[PBE+D3] InAl2GaO6 [R3, rhombohedral] (remark: doubtful: it includes the strain energy of another functional's geometry): E_mix (ref. InGa3O6 and InAl3O6, both R3) = -4.454 meV atom⁻¹